We ran r²SCAN on Ru substituting for Co (site 3 of 4) in Ir3Co4 (R3m) (6.25% Ru) and found that its density of electronic states g(E) within roughly 0.4 eV on either side of the Fermi level is 1.001 states/eV per atom, its degree of spin polarisation around E_F is -33.59 %, its M_tot per cell is 31.37 μ_B and its highest spin moment of any atom is 1.983 μ_B.

We ran r²SCAN on a neutral In vacancy in a sheet of InCrS3 (20-atom cell) (remark: doubtful) and found that its M_tot per cell is 9 μ_B and its highest spin moment of any atom is 2.903 μ_B.